r2SCAN gives a (10-10)-oriented beta-Mn₃Al₉Si surface (terminated by 2 Al over 2 Al and Mn) an azimuthally averaged tensile surface stress of 1.3 N/m.

r2SCAN gives a (010)-oriented Y₂Ti₃Si₄ surface (space group P2₁/c, no. 14) (terminated by YTi over Si) an azimuthally averaged tensile surface stress of 1.0 N/m.